molybdenum nitride MoN in P63/mmc, at 4.5 gigapascals by PBEsol+DMFT => calculated Eg 0.00 eV; vs measured: MoN (phase not stated) at ambient pressure: band gap = 0 eV (a metal, no gap)
Ac4Se3STe2 in Cm by HSE06 => calculated Eg 2.67 eV
scandium oxide Sc2O3 in R-3 by r2SCANh => calculated Eg 5.59 eV; vs measured: Sc2O3 (bixbyite, Ia-3): band gap = 6.3 eV
LiZnPO4 in I-4, +1% strain along [100], no Poisson relaxation by PBEsol => calculated Eg 4.18 eV
ScIn2AlN4 in Amm2, at 5 GPa by r2SCAN+rVV10 => calculated Eg 1.74 eV
Hf-Rh-Au compound Hf2RhAu3 in P4mm, [110] axis strained uniaxially by +0.5% by HSE06 => calculated Eg 0.00 eV
potassium copper selenide KCu3Se2 in P-3m1, constrained to the RbCu3Se2 lattice by GW (G0W0 from r2SCAN) => calculated Eg 1.84 eV
calcium vanadium manganese phosphide CaVMnP2 in I-4m2 by PBEsol => calculated Eg 0.00 eV
Zn-Mg-Al compound Zn2MgAl2 in I4/mmm by PBEsol => calculated Eg 0.00 eV
In4NPAs2 in R3m, [1-100] axis strained uniaxially by -2% by r2SCAN => calculated Eg 0.00 eV
cesium lanthanum indium iodide CsLaIn2I6 in R3, +1.6% equibiaxial strain in (0001) by HSE06 => calculated Eg 3.14 eV
calcium thallium iodide CaTl2I4 in C2/m by LDA (VWN) (remark: doubtful: the cell's symmetry or starting geometry may have kept it from a lower structure) => calculated Eg 2.21 eV
GaPSSe3 in P1 by HSE06 => calculated Eg 2.67 eV
ordered SnSi1.5Ge0.5C2 in R3m, at 4.5 gigapascals by HSEsol => calculated Eg 0.00 eV
pseudocubic Si3P4 in P-43m, -1.5% equibiaxial strain in (110) by LMBJ => calculated Eg 0.60 eV
calcium platinum lead oxide CaPtPb2O6 in Cmmm by PBEsol => calculated Eg 0.00 eV
half-Heusler NbFeBi by DD-RSH-CAM => calculated Eg 1.14 eV
ordered In0.2Al0.8Sb0.2As0.8 in R3m, +0.5% equibiaxial strain in (11-20) by rVV10 => calculated Eg 0.38 eV
Ni2P in I4/mcm, at 8 GPa by HSE06 => calculated Eg 0.00 eV; vs measured: Ni2P (P-62m) at ambient pressure: band gap = 0 eV (metallic, no gap)
MgMnC2O6 in R-3, -1.5% equibiaxial strain in (10-10) by PBEsol+DMFT => calculated Eg 4.87 eV
Zr-V-Mo compound ZrV2Mo3 in P2/m by HSE06 => calculated Eg 0.00 eV
ordered Hg0.5Mg0.5Se0.75Te0.25 in P-4m2 by PBEsol => calculated Eg 0.20 eV
SiSSe in P21/c by DD-RSH-CAM => calculated Eg 4.43 eV
rhombohedral β-CuCNS, [11-20] axis strained uniaxially by -1% by PBEsol0 => calculated Eg 4.05 eV; vs measured: CuCNS (β, R3m): optical gap = 3.6 eV (p-type, absorption edge at 345 nm, diffuse reflectance)